{"formula": "reaction Ir(hfac)(CO)₂* → Ir(hfac)(CO)* + CO* on Ir(211) precovered with 2.2 Si per nm²", "case": "1.82 nm² cell, hfac: hexafluoroacetylacetonate", "xc": "harmonic transition-state theory on rev-vdW-DF2", "remark": "this method missed its lab check on clean surfaces' barriers; may be too fast, as any rise to the separated fragments isn't counted", "log10 of the forward rate constant in s⁻¹ at 200 °C": 12.9, "log10 of the forward rate constant in s⁻¹ at 300 °C": 13.0, "log10 of the forward rate constant in s⁻¹ at 400 °C": 13.1, "log10 of the reactive sticking coefficient at 300 °C": 0.0}
{"formula": "step HCOOH* → COOH* + H* on DMPD-precovered Ru(101̄5) (1.2 DMPD/nm²)", "case": "1.69 nm² cell, dmpd: 2,4-dimethylpentadienyl", "xc": "harmonic transition-state theory on rev-vdW-DF2", "remark": "this method missed its lab check on clean surfaces' barriers", "log10 of the forward rate constant in s⁻¹ at 200 °C": 10.0, "log10 of the forward rate constant in s⁻¹ at 300 °C": 10.6, "log10 of the forward rate constant in s⁻¹ at 400 °C": 11.1, "log10 of the site-normalized backward rate constant in s⁻¹ at unit coverages, 300 °C": 4.3}
{"formula": "reaction Rh(cod)(Cp)* + H* → Rh(cod)* + CpH* on Rh(100)", "case": "cod: 1,5-cyclooctadiene", "xc": "harmonic transition-state theory on RPBE//rev-vdW-DF2", "remark": "the path may rise further; only an estimate, as no saddle converged", "log10(k_f/s⁻¹) at 200 °C, per site at unit coverages": 9.8, "log10(k_f/s⁻¹) at 300 °C, per site at unit coverages": 10.2, "log10(k_f/s⁻¹) at 400 °C, per site at unit coverages": 10.4, "log10 of the site-normalized backward rate constant in s⁻¹ at unit coverages, 300 °C": 0.8}